Crystal  Case  Functional  Remark  Result
Ru(0001), with a full layer of H in fcc hollows  tricarbonyl(2,3-dimethylbutadiene)ruthenium adsorbed, 1.01 nm² cell  RPBE//r2SCAN+rVV10  not checked against measurements  energy change on adsorption of the intact molecule (negative if bound) 0.38 eV
Cl-terminated α-cristobalite SiO2(101) (4.9 Cl/nm²)  reaction RuCp2 → Ru(C5H5)* + C5H5* (opening one of the surface's Si-O bonds; RuCp2 = bis(cyclopentadienyl)ruthenium), 1.63 nm² periodic slab model  r2SCAN+rVV10  this method missed its lab check on barriers; other bonds change too  reaction barrier from the adsorbed state 5.89 eV; ETS relative to the separated reactants 5.39 eV
hydroxylated monoclinic ZrO2 (-111) surface with a bridging OH density of 4.5 nm⁻²  reaction O-H* + Zr(NMe2)4 → O-Zr(NMe2)3* + HNMe2 (Zr(NMe2)4 = tetrakis(dimethylamido)zirconium) at a full inhibitor layer of aniline (bound by aniline + OH* → C6H6N* + H2O; 2.3 per nm²), less one molecule per cell,, surface cell area 1.33 nm², p = 10 Pa  transition-state theory on optB88-vdW//r2SCAN+rVV10  not checked against measurements; other bonds change too; with estimated vibrations  log10 of the site-normalized net reaction rate in s⁻¹ at 150 °C, with competing channels neglected 4.2; log10 of the site-normalized net reaction rate in s⁻¹ at 250 °C, with competing channels neglected 4.1; log10 of the site-normalized net reaction rate in s⁻¹ at 350 °C, with competing channels neglected 4.1
amorphous Si3N4 with 4.3 NH2 and 4.3 NH per nm², carrying the product of RuCpEt(CO)2 → RuC9H10O2* (with new covalent bonds)  reaction Ru(C5H5)Et(CO)2* + H2 → RuHEt(CO)2* + CpH, 1.16 nm² periodic slab model  optB88-vdW//r2SCAN+rVV10  not checked against measurements; its edge-sharing tetrahedra may be unusually reactive; one patch of a glass that a learned potential made; the reference surface relaxed to a lower form; the slab has a lower form  reaction barrier from the adsorbed state 1.78 eV; ETS relative to the separated reactants 1.66 eV; reaction energy from the separated reactants to the adsorbed products 1.11 eV; reaction energy from the separated reactants to the separated products 1.95 eV; desorption energy of the gaseous by-product 0.84 eV
a-HfO2 (6.7 OH/nm²)  reaction [C8H17O3P]H* + Hf(NMe2)4 → [C8H17O3P]Hf(NMe2)3* + HNMe2 (Hf(NMe2)4 = tetrakis(dimethylamido)hafnium) at a full inhibitor layer of octylphosphonic acid (bound by OctPO3H2 + OH* → PC8H17O3* + H* + H2O; 5.0 per nm²), less one molecule per cell,, surface cell area 1.19 nm², p = 10 Pa  transition-state theory on r2SCAN+rVV10  not checked against measurements; from a constrained structure, not a true saddle; one patch of a glass that a learned potential made; the reference layer relaxed to a lower form; with estimated vibrations  log10 of the frequency factor for reaction of the adsorbed molecule in s⁻¹ at 250 °C 7.5; log10 of the forward rate constant from the adsorbed state (s⁻¹) at 250 °C -35.3
H-capped germanium (100)-(2×1) surface, one H on each atom of the dimers  reaction Ge-H* + MoO2Cl2 → Ge-Cl* + MoHO2Cl, 1.28 nm² periodic slab model  HSE06-D3(BJ)//r2SCAN+rVV10 with a ωB97M-V cluster correction  r2SCAN+rVV10 missed its lab check on barriers  ETS relative to the separated reactants 0.30 eV
bare TiN(100)  reaction Ru(EtCp)(NC4H4) → Ru(NC4H4)* + EtCp* (Ru(EtCp)(NC4H4) = (ethylcyclopentadienyl)(pyrrolyl)ruthenium), 1.16 nm² cell, gas at 10 Pa  transition-state theory on r2SCAN+rVV10  this method missed its lab check on sticking probabilities; a lower, reacted state exists; crowded by its periodic images; the product can fall back, so it assumes a further step that takes 1 s; with estimated vibrations  log10 of the site-normalized net reaction rate in s⁻¹ at 150 °C, with competing channels neglected -16.5; log10 of the site-normalized net reaction rate in s⁻¹ at 250 °C, with competing channels neglected -10.8; log10 of the site-normalized net reaction rate in s⁻¹ at 350 °C, with competing channels neglected -7.1; log10 of the site-normalized net reaction rate in s⁻¹ at 450 °C, with competing channels neglected -5.5
Mo (110), bare  reaction MoCl5 → MoCl4* + Cl* at a full inhibitor layer of phenylphosphonic acid (bound by PhPO3H2 → PC6H6O3* + ½ H2; 2.0 per nm²), 1.54 nm² periodic slab model  optB88-vdW//r2SCAN+rVV10  not checked against measurements; from a constrained structure, not a true saddle; the adsorbed precursor is ionized, so this holds only at about one per cell; the inhibitors move aside, over an unknown barrier  reaction barrier from the adsorbed state 1.17 eV
amorphous WO3 with 4.1 OH per nm² (a model of tungsten's native oxide), carrying the product of O-H* + Mo(cht)(CO)3 → O-Mo(CO)3(cht·H)*  reaction Mo(CO)3(cht·H)* + H2 → MoH(CO)3* + cht·H2, 1.46 nm² periodic slab model  rev-vdW-DF2//r2SCAN+rVV10  not checked against measurements; one patch of a glass that a learned potential made; the precursor's own reaction is doubtful  ΔE_rxn (separated reactants → separated products, surface annealed) 0.30 eV
W (110), bare  reaction C4H9S* → C4H9* + S* at a full inhibitor layer of butanethiol (bound by BuSH → C4H9S* + ½ H2; 6.1 per nm²), 1.48 nm² periodic slab model  transition-state theory on r2SCAN+rVV10  this method missed its lab check on layers' densities and losses; the loss may only thin the layer; the product can fall back, so it assumes a further step that takes 1 s; the products may lie far above their lowest places; with estimated vibrations  log10 of the site-normalized net reaction rate in s⁻¹ at 150 °C, with competing channels neglected 5.0; log10 of the site-normalized net reaction rate in s⁻¹ at 250 °C, with competing channels neglected 4.0; log10 of the site-normalized net reaction rate in s⁻¹ at 350 °C, with competing channels neglected 3.3; log10 of the site-normalized net reaction rate in s⁻¹ at 450 °C, with competing channels neglected 2.8
hydrogen-terminated 4H-SiC(0001) surface with one H bonded to each topmost Si  reaction Si-H* + Hf(MeCp)2Me(OMe) → Si-Me* + HfH(MeCp)2(OMe) (Hf(MeCp)2Me(OMe) = methoxo(methyl)bis(methylcyclopentadienyl)hafnium), 0.98 nm² periodic slab model  rev-vdW-DF2//r2SCAN+rVV10  not checked against measurements; on the hexagonally stacked one of this polytype's two terraces  reaction energy from the separated reactants to the adsorbed products -0.95 eV; reaction energy from the separated reactants to the separated products -0.27 eV; desorption energy of the gaseous by-product 0.67 eV
wurtzite-structure (B4) CoO(0001) with 5.7 bridging OH per nm², standing in for the native oxide of cobalt  reaction C4H9S* → C4H8 + SH* at a full inhibitor layer of butanethiol (bound by BuSH + OH* → C4H9S* + H2O; 5.7 per nm²), 1.40 nm² periodic slab model  r2SCAN+rVV10  a structure isn't fully relaxed  dTS(H–S) of the bond formed in the reaction 1.89 Å; S–C separation at the saddle point for the bond that breaks 3.80 Å; C–H separation at the saddle point for the bond that breaks 1.19 Å; minimum possible magnitude of the transition state's imaginary frequency 137 cm⁻¹; ZPE contribution to the barrier height -0.20 eV
Rh (111), bare  MoF6 adsorbed, 0.99 nm² periodic slab model  r2SCAN+rVV10  r2SCAN+rVV10's magnetism here may be an artefact  shortest F–Rh distance between the molecule and the surface (F in the molecule, Rh in the surface) 2.17 Å; adsorption-induced elongation of the molecule's longest-stretched Mo-F bond 8 %; Q_Bader(adsorbate) -0.85 e
Si(100)(2×1) saturated with one NH2/H pair per dimer (all NH2 on one side of the row)  reaction Si-H* + MoCl5 → Si-Cl* + MoHCl4 at a full inhibitor layer of butanethiol (bound by BuSH + NH2* → C4H9S* + NH3; 3.4 per nm²), less one molecule per cell,, 1.18 nm² periodic slab model  r2SCAN+rVV10  not checked against measurements; an electron may have moved between the precursor and the surface  ETS relative to the separated reactants -0.23 eV; reaction barrier from the adsorbed state 0.93 eV; ΔETS, inhibited minus uninhibited surface, each at its best site 0.38 eV
clean C54-TiSi2(001)  reaction MoCl5 → MoCl4* + Cl* at a full inhibitor layer of ethanol (bound by EtOH → C2H5O* + H*; 5.1 per nm²), less one molecule per cell,, 1.57 nm² periodic slab model  r2SCAN+rVV10  the inhibitors move aside, over an unknown barrier; the slab has a lower form  TS bond length of the reacting Mo–Cl pair 3.05 Å; TS bond length of the reacting Mo–Si pair 2.65 Å; TS bond length of the reacting Cl–Ti pair 2.42 Å
bare Pt(111)  reaction [C2H3O2]* + Hf(NMe2)4 → NMe2* + [C2H3O2]Hf(NMe2)3* (Hf(NMe2)4 = tetrakis(dimethylamido)hafnium) at a full inhibitor layer of acetic acid (bound by AcOH → C2H3O2* + ½ H2; 7.2 per nm²), less one molecule per cell,, 1.67 nm² cell, gas at 10 Pa  transition-state theory on r2SCAN+rVV10  not checked against measurements; from a constrained structure, not a true saddle; the final products' energy is unknown; with estimated vibrations  log10 of the site-normalized net reaction rate in s⁻¹ at 150 °C, with competing channels neglected -30.4; log10 of the site-normalized net reaction rate in s⁻¹ at 250 °C, with competing channels neglected -25.8; log10 of the site-normalized net reaction rate in s⁻¹ at 350 °C, with competing channels neglected -22.6
Co (0001), bare  reaction [C6H5N]H* + CoCp(CO)2 → [C6H5N]Co(CO)2* + CpH (CoCp(CO)2 = dicarbonyl(cyclopentadienyl)cobalt) at a full inhibitor layer of aniline (bound by aniline → C6H6N* + ½ H2; 2.0 per nm²), less one molecule per cell,, surface cell area 1.47 nm², p = 10 Pa  transition-state theory on rev-vdW-DF2//r2SCAN+rVV10  not checked against measurements; a structure isn't fully relaxed; other bonds change too; the product can fall back, so it assumes a further step that takes 1 s; with estimated vibrations  log10 of the site-normalized net reaction rate in s⁻¹ at 150 °C, with competing channels neglected -4.7; log10 of the site-normalized net reaction rate in s⁻¹ at 250 °C, with competing channels neglected -1.3; log10 of the site-normalized net reaction rate in s⁻¹ at 350 °C, with competing channels neglected 1.7
Cu (111), bare  reaction Ru(C6H6)(chd) → C12H13Ru* + H* (by C-H scission; Ru(C6H6)(chd) = (benzene)(1,3-cyclohexadiene)ruthenium) at a full inhibitor layer of butanethiol (bound by BuSH → C4H9S* + ½ H2; 6.1 per nm²), less one molecule per cell,, surface cell area 1.48 nm², p = 10 Pa  transition-state theory on r2SCAN+rVV10  not checked against measurements; assumes that the H is carried off; with estimated vibrations  log10 of the site-normalized net reaction rate in s⁻¹ at 150 °C, with competing channels neglected -23.6; log10 of the site-normalized net reaction rate in s⁻¹ at 250 °C, with competing channels neglected -19.2; log10 of the site-normalized net reaction rate in s⁻¹ at 350 °C, with competing channels neglected -16.2
a-Al2O3 (7.2 OH/nm²)  reaction O-[C3H9Si]* + WOCl4 → O-WCl4(O[C3H9Si])* at a full inhibitor layer of (dimethylamino)trimethylsilane (bound by SiMe3(NMe2) + H* → SiC3H9* + C2H7N; 2.7 per nm²), surface cell area 1.11 nm², p = 10 Pa  transition-state theory on rev-vdW-DF2//r2SCAN+rVV10  not checked against measurements; one patch of a glass that a learned potential made; the product can fall back, so it assumes a further step that takes 1 s; the slab has a lower form; with estimated vibrations  log10 of the site-normalized net reaction rate in s⁻¹ at 250 °C, with competing channels neglected -10.9; log10 of the site-normalized net reaction rate in s⁻¹ at 400 °C, with competing channels neglected -9.5; log10 of the site-normalized net reaction rate in s⁻¹ at 550 °C, with competing channels neglected -10.3
bare TiC(100)  reaction Ru(dmbd)(CO)3 → Ru(dmbd)(CO)2* + CO* (Ru(dmbd)(CO)3 = tricarbonyl(2,3-dimethylbutadiene)ruthenium), 1.21 nm² cell  RPBE//r2SCAN+rVV10  r2SCAN+rVV10 missed its lab check on barriers  reaction barrier from the adsorbed state 0.88 eV; ETS relative to the separated reactants 1.43 eV
Si0.5Ge0.5(100)-(2×1), with one H on each dimer atom  reaction PH2(tBu) → PH(tBu)* + H* (PH2(tBu) = (tert-butyl)phosphine), 1.22 nm² cell  rev-vdW-DF2//r2SCAN+rVV10  r2SCAN+rVV10 missed its lab check on barriers; one random arrangement of the alloy  reaction barrier from the adsorbed state 0.81 eV; ETS relative to the separated reactants 0.47 eV
hydroxylated rutile SnO2(110), with 4.7 terminal OH and 4.7 bridging OH per nm²  tricarbonyl(trimethylenemethane)ruthenium adsorbed on a full inhibitor layer of (dimethylamino)trimethylsilane (bound by SiMe3(NMe2) + H* → SiC3H9* + C2H7N; 2.3 per nm²), less one molecule per cell,, 1.29 nm² periodic slab model  transition-state theory on rev-vdW-DF2//r2SCAN+rVV10  not checked against measurements; sensitive to the slab's thickness; with estimated vibrations  kB T² d ln k_des/dT for molecular desorption at 250 °C 0.48 eV; log10(k_des/s⁻¹) for molecular desorption at 150 °C 11.8; log10(k_des/s⁻¹) for molecular desorption at 250 °C 13.0
non-crystalline RuO2 skin on Ru(0001) carrying 3.8 OH groups per nm² (native oxide of ruthenium, modelled)  reaction Ru(EtCp)2 → C14H17Ru* + H* (by C-H scission; Ru(EtCp)2 = bis(ethylcyclopentadienyl)ruthenium) at a full inhibitor layer of bis(dimethylamino)dimethylsilane (bound by SiMe2(NMe2)2 + H* → SiC4H12N* + C2H7N; 1.9 per nm²), 1.57 nm² periodic slab model  r2SCAN+rVV10  not checked against measurements; one patch of a glass that a learned potential made  reaction energy from the separated reactants to the adsorbed products 1.61 eV